DFT results

a-In0.52Ga0.48O1.5 / r2SCAN meta-GGA (remark: a learned potential made the glass) / static dielectric constant ε0 14.2
a-Ga13Se20.8Si7Te59.2 / r2SCAN+D3 (remark: a learned potential made the glass) / energy of formation per atom -0.128 eV per atom
a-ZnO-SnO2-Al2O3 (23 mol% SnO2 and 9.3 mol% Al2O3, balance ZnO) / r2SCAN meta-GGA (remark: a learned potential made the glass) / static dielectric constant ε0 11.8
amorphous In35Sn35Mg30 oxide / r2SCAN with HSE06's shift (remark: a learned potential made the glass) / index of refraction at 633 nm 1.996
B10Co78Si12 amorphous alloy / r2SCAN meta-GGA (remark: a learned potential made the glass) / dens. 8.051 g/cc / mean coordination 12.3 / average bond length d_avg 2.450 Å / ΔE_form -0.0189 eV per atom
a-Si0.85B0.15OxNy (N/(N+O) = 0.5) / r2SCAN with HSE06's shift (remark: a learned potential made the glass) / calculated optical band gap Eg from the Tauc plot 4.78 eV / index of refraction at 633 nm 1.760
B24Co18Fe58 amorphous alloy / r2SCAN meta-GGA (remark: a learned potential made the glass) / dens. 7.477 g/cc / mean coordination 12.1 / average bond length d_avg 2.438 Å / ΔE_form -0.00940 eV per atom
a-Al2O3-GeO2-HfO2 (33.3 mol% HfO2 and 23.5 mol% Al2O3, balance GeO2) / r2SCAN meta-GGA (remark: a learned potential made the glass) / static dielectric constant ε0 10.4
amorphous ZrO2/In2O3-doped SnO2 (15.2 mol% ZrO2 and 8.7 mol% In2O3) / r2SCAN with HSE06's shift (remark: a learned potential made the glass) / index of refraction at 633 nm 2.075
amorphous In63Al32W5 oxide / r2SCAN+rVV10 (remark: a learned potential made the glass) / dens. 5.944 g/cc / modulus of elasticity in tension 114 GPa / mean coordination of the cations 5.29 / average bond length d_avg 2.047 Å / ΔE_form -2.26 eV per atom
a-Ge0.5Si0.2Se0.3 / r2SCAN+rVV10 (remark: a learned potential made the glass) / dens. 4.469 g/cc / modulus of elasticity in tension 60.0 GPa / mean coordination 3.40 / average bond length d_avg 2.425 Å / ΔE_form -0.0275 eV per atom
a-In0.8Si0.2O1.6 / r2SCAN+rVV10 (remark: a learned potential made the glass) / dens. 5.973 g/cc / modulus of elasticity in tension 93.5 GPa / mean coordination of the cations 5.28 / average bond length d_avg 2.072 Å / ΔE_form -2.04 eV per atom
amorphous Ni62Pd31Hf7 / r2SCAN meta-GGA (remark: a learned potential made the glass) / dens. 10.70 g/cc / mean coordination 12.2 / average bond length d_avg 2.605 Å
amorphous Hf48Zr40Sc12 oxide / r2SCAN+rVV10 (remark: a learned potential made the glass) / dens. 7.286 g/cc / modulus of elasticity in tension 143 GPa / mean coordination of the cations 6.46 / average bond length d_avg 2.116 Å / ΔE_form -3.71 eV per atom
a-Al0.73La0.19Si0.08OxNy (N/(N+O) = 0.5) / r2SCAN+rVV10 (remark: a learned potential made the glass) / dens. 3.991 g/cc / modulus of elasticity in tension 153 GPa / mean coordination of the cations 4.63 / average bond length d_avg 2.046 Å / ΔE_form -2.31 eV per atom
amorphous Hf50Si30Ta20 oxide / r2SCAN meta-GGA (remark: a learned potential made the glass) / static dielectric constant ε0 12.3
a-As23Ge14S40Te23 / r2SCAN with HSE06's shift (remark: a learned potential made the glass; this method failed a lab check: Tauc gap, between like materials) / calculated optical band gap Eg from the Tauc plot 1.29 eV
a-Hf0.67Ti0.33O2 / r2SCAN+rVV10 (remark: a learned potential made the glass) / dens. 7.797 g/cc / modulus of elasticity in tension 146 GPa / mean coordination of the cations 6.24 / average bond length d_avg 2.060 Å / ΔE_form -3.59 eV per atom
amorphous Si58B42 oxynitride with 36% N / r2SCAN with HSE06's shift (remark: a learned potential made the glass) / calculated optical band gap Eg from the Tauc plot 5.43 eV / index of refraction at 633 nm 1.636
a-Al2O3-HfO2-SiO2-Sc2O3 (29.5 mol% Al2O3, 21.9 mol% SiO2 and 7.5 mol% Sc2O3, balance HfO2) / r2SCAN+rVV10 (remark: a learned potential made the glass) / dens. 5.269 g/cc / modulus of elasticity in tension 130 GPa / mean coordination of the cations 5.21 / average bond length d_avg 1.939 Å / ΔE_form -3.38 eV per atom
Co84Hf16 amorphous alloy / r2SCAN meta-GGA (remark: a learned potential made the glass) / dens. 10.43 g/cc / mean coordination 12.5 / average bond length d_avg 2.608 Å / ΔE_form -0.0411 eV per atom
a-Al0.54Sr0.46OxNy (N/(N+O) = 0.21) / r2SCAN+rVV10 (remark: a learned potential made the glass) / dens. 3.839 g/cc / modulus of elasticity in tension 91.0 GPa / mean coordination of the cations 5.13 / average bond length d_avg 2.264 Å / ΔE_form -2.76 eV per atom
amorphous Hf51Y35La14 oxide / r2SCAN with HSE06's shift (remark: a learned potential made the glass) / calculated optical band gap Eg from the Tauc plot 5.49 eV / index of refraction at 633 nm 2.029
amorphous Zn54Si30Ga16 oxide / r2SCAN with HSE06's shift (remark: a learned potential made the glass) / index of refraction at 633 nm 1.781